## Si_Mo defect 5.2 Å below the Mo(111) surface
rev-vdW-DF2 results
remark: this method missed its lab check on pure metals
substitution energy (Si taken from solid Si, Mo returned to solid Mo): -0.09 eV

## Te-I, chlorine interstitial (Cl_i), Δμ_i = 0 for all elements, relative to the elemental phases
HSE06 results
remark: an unsure finite-size correction; a lower state may be missing; not checked against measurements
formation energy with Fermi level in mid gap: 0.98 eV
most stable charge with Fermi level in mid gap: 1 e
formation energy with Fermi level at valence band top (charge +1): 0.62 eV
formation energy with Fermi level at valence band top (charge -1): 1.60 eV

## short-circuited Mo(110)/Hf0.5Zr0.5O2(001)/Mo(110) capacitor with a polar Pca2_1 film, 8 cation planes thick, ordered alloy, bcc Mo strained to fit the film, abrupt single-domain model, polarization counted from cubic fluorite, with 1 O added for each outermost cation at its top interface, polarized away from the top interface, at the interface that the polarization points toward
r2SCAN+rVV10 results
remark: not checked against measurements; the film reconstructed here
areal density of contacts from the film's O to the electrode's Mo: 11.4 per nm²
shortest length of contacts from the film's O to the electrode's Mo: 2.10 Å
mean length of contacts from the film's O to the electrode's Mo: 2.17 Å
areal density of contacts from the film's Hf to the electrode's Mo: 13.9 per nm²
shortest length of contacts from the film's Hf to the electrode's Mo: 2.79 Å
mean length of contacts from the film's Hf to the electrode's Mo: 3.28 Å

## gas-phase reaction NiCl2(NHMe2) → NiCl2 + HNMe2
a collision-limit estimate on PBE0-D3(BJ) results
remark: not checked against measurements
log10 of an upper bound on the high-pressure rate constant in s⁻¹ (200 °C): 2.1
log10 of an upper bound on the high-pressure rate constant in s⁻¹ (300 °C): 4.8
log10 of an upper bound on the high-pressure rate constant in s⁻¹ (400 °C): 6.6

## orthorhombic Hf0.5Zr0.5O2 sandwiched between W(001) electrodes, model's only O atom bonded to one Hf and one Zr in the orthorhombic Hf0.5Zr0.5O2 in a stack
PBEsol on r2SCAN geometries results
remark: atoms' shifts narrowly missed their lab check; one small model of the interface; the shift's zero is unsure by a few tenths of an eV
initial-state O 1s binding-energy shift (relative to the mean line 3 to 5.5 Å from the metal in the orthorhombic Hf0.5Zr0.5O2): -0.96 eV

## clean (111) surface of iridium, C atom (in CO; bonded to O, and to 3 Ir of the surface) of the adsorbed product of the step CoCp(CO)2 → Co(C5H5)(CO)* + CO*, at a coverage of 0.98/nm²
r2SCAN on r2SCAN+rVV10 geometries results
remark: the product may have lower forms
Bader charge of C (ground state): 0.72 e
Bader charge of C (with the core hole, counting its charge): -0.01 e
adsorbate's gain of Bader electrons with the core hole (which overstates the charge transfer): 1.20

## polar orthorhombic (Pca21) ZrO2 with Y on 6.25% of the cation sites and compensating vacancies on 1.56% of the O sites, (001) film at -3% biaxial strain, one quasi-random Zr30Y2O63 cell
r2SCAN+rVV10 results
remark: not checked against measurements
mean static permittivity (at fixed strain): 23.6
static permittivity normal to the film (at fixed strain): 28.4
mean optical permittivity: 4.99
static permittivity along the long axis a (at fixed strain): 19.4
static permittivity along b (at fixed strain): 23.2
static permittivity along the polar axis c (at fixed strain): 28.4

## alpha-quartz SiO2 (P3221), interstitial Fe, net spin 3 μB at charge +1 and 4 μB at charge 0, in a metastable form at charge +1
HISS results
remark: one vibration describes it poorly; from an extrapolated curve; such values missed their lab check
Huang Rhys factor (charge 0, from the geometry of charge +1): 100

## thermal ALD of Ru on Ru(10-15) from Ru(dmbd)(CO)3, then H2O, doses: 10 Pa for 2 s then 100 Pa for 10 s, with 5 s purges, dmbd: 2,3-dimethylbutadiene
a mean-field microkinetic model on optB88-vdW//rev-vdW-DF2 (worse than guessing on published processes) results
remark: this model missed its lab check; every site acts as a step edge in the model; the model has no sink for the precursor's carbon, so any that stays limits growth; self-limited growth
net Ru growth per cycle (200 °C): 1.5 atoms/nm²
net Ru growth per cycle (300 °C): 7.7 atoms/nm²
net Ru growth per cycle (400 °C): 7.8 atoms/nm²

## transition state of the gas-phase reaction Hf(CH3O)(MeCp)2(CH3) + cyclo[NHSiH2NHSiH2] → Hf(cyclo[NSiH2NHSiH2])(CH3O)(MeCp)(CH3) + MeCpH, singlet path; second reactant: a molecular model of a silazane ring of two Si; surface modeled: silicon nitride; MeCpH: 1-methylcyclopentadiene
ωB97X-D3(BJ) results
Hf-C distance (breaking bond): 2.78 Å
Hf-C Mayer bond order (breaking bond): 0.49
H-N distance (breaking bond): 1.39 Å
H-N Mayer bond order (breaking bond): 0.29
Hf-N distance (forming bond): 2.18 Å
Hf-N Mayer bond order (forming bond): 0.62

## Ru(NH3)(OH)(H2O)4⁺ (aq), singlet with an octahedral ligand arrangement
B3LYP-D4/C-PCM with no outer waters results
O-H bond length of the most positive H: 0.971 Å
zero-point energy: 396.6 kJ/mol
coordination number of Ru: 6

## amorphous In-Zn mixed oxide with a molar In-to-Zn ratio of 1:1, O atom (bonded to 2 In and 2 Zn; 3.04 Å from the defect) at interstitial H (charge -1; as H on metal; nearest metals In at 1.8 Å, Zn at 2.3 Å, Zn at 2.6 Å, Zn at 2.7 Å and In at 3.2 Å)
LAK on r2SCAN geometries results
remark: such values missed their lab check; a learned potential made the glass; usually not the lowest form at this charge
quadrupole coupling C_Q of ¹⁷O: -1.26 MHz